α-cristobalite SiO2(101) with 4.9 single silanols per nm², band of the Si-O stretch of OH bonded to Si (mixed with the bend of OH bonded to Si; motion of the slab's own bonds; one mode per cell) at the reacting site before the step O-Hf(OMe)3* → O-HfH(OMe)2* + H2C=O (earlier: Hf(OMe)4 monomer binds at O-H and loses OMe as MeOH), 1.6 nm² cell by PBEsol (remark: not checked against measurements) → absolute IR intensity A per cell (E-field perpendicular to the surface) 3.2 km/mol